First-principles data

Task: estimate the r2SCAN meta-GGA result for Pt5Cd (P4/mmm, #123).
Answer: formation energy -0.12 eV/atom

Q: What does HSE06 hybrid DFT give for Gd3Si2O8Br (Ima2, #46)?
A: The computed band gap is 5.67 eV.

Task: estimate the derived from HSE06, and from the study of doping limits (r2SCAN+rVV10, against HSE06's band edges) result for CdTe (cadmium telluride).
Answer: span between the two doping limits 2.09 eV

Q: What does r2SCAN meta-GGA give for HfTi5N5 (C2/m, #12)?
A: The formation energy is -1.81 eV/atom.

Q: What does r2SCAN meta-GGA give for BaCd11 (I41/amd, #141)?
A: The bulk modulus is 53 GPa.

Q: What does the study of a defect in DD-RSH-CAM (with r2SCAN+rVV10's lattice and size correction) give for the Cd_Te defect in HgCdTe2 (P-4m2, #115)?
A: The defect's donor level by DD-RSH-CAM, below the conduction-band bottom is 0.65 eV and the defect's deepest level by DD-RSH-CAM, from the nearer band edge is 0.31 eV.

Q: What does a hydrogen-like model (on r2SCAN+rVV10's band mass) give for the Li_i defect in Sn2Te5 (C2/m, #12) (remark: a hydrogen-like estimate)?
A: The defect's donor level, below the conduction-band bottom is 0.00 eV and the defect's deepest level, from the nearer band edge is 0.00 eV.

Q: What does r2SCAN meta-GGA give for Zn3BeSe4 (I-42m, #121)?
A: The formation energy is -0.86 eV/atom.

Task: estimate the the study of doping limits (r2SCAN, against HSE06's band edges) result for delafossite copper scandium oxide (R-3m, #166).
Answer: n-type doping limit below the conduction-band bottom 1.68 eV and p-type doping limit above the valence-band top -0.48 eV

Task: estimate the r2SCAN meta-GGA result for Pr24Mg7Mo (P4/mmm, #123).
Answer: volume 32.2 Å³/atom

Task: estimate the r2SCAN meta-GGA result for the tetragonal molybdenum digermanide(001) surface (slab: large).
Answer: adsorption energy of N by r2SCAN -0.32 eV, adsorption energy of O by r2SCAN 0.58 eV and adsorption energy of N less that of O by r2SCAN -0.903 eV

Task: estimate the r2SCAN+rVV10 result for the NiPdSb6(001) surface (C2/m, #12) (spin-restricted).
Answer: surface energy 0.73 J/m2